r2SCAN and HSE06 predicts that tetragonal Gd2Ge2O7 (gadolinium pyrogermanate) (P41212, no. 92) has a largest ωLO among the polar modes of 887 cm⁻¹.
r2SCAN gives rhombohedral KBS2 (potassium metathioborate) (R-3c, no. 167) a largest ωLO among the polar modes of 930 cm⁻¹.
r2SCAN+U and HSE06 predicts that orthorhombic RbCoF3 (rubidium cobalt fluoride) (Cmcm, no. 63) has a largest ωLO among the polar modes of 501 cm⁻¹.
r2SCAN and HSE06 gives triclinic SrAgF6 (P-1, no. 2) a largest ωLO among the polar modes of 621 cm⁻¹.
r2SCAN and r2SCAN+rVV10 gives triclinic Ca(H2PO4)2·H2O (P-1, no. 2) a largest ωLO among the polar modes of 3583 cm⁻¹.
r2SCAN gives monoclinic La2N2S (C2/c, no. 15) a largest ωLO among the polar modes of 540 cm⁻¹.
r2SCAN and HSE06 predicts that trigonal YGaIrO6 (P-31c, no. 163) has a largest ωLO among the polar modes of 734 cm⁻¹.
r2SCAN gives half-Heusler HfRhSb a largest ωLO among the polar modes of 236 cm⁻¹.
r2SCAN and r2SCAN+rVV10 gives zinc blende magnesium selenide a largest ωLO among the polar modes of 345 cm⁻¹.
r2SCAN and r2SCAN+rVV10 predicts that vacancy-ordered double perovskite cesium tin(IV) chloride (Fm-3m, no. 225) has a largest ωLO among the polar modes of 322 cm⁻¹.
r2SCAN+U and HSE06 gives monoclinic Ba2W3O10 (C2/m, no. 12) a largest ωLO among the polar modes of 900 cm⁻¹.
r2SCAN gives cubic TiMnRhSi (F-43m, no. 216) a largest ωLO among the polar modes of 399 cm⁻¹.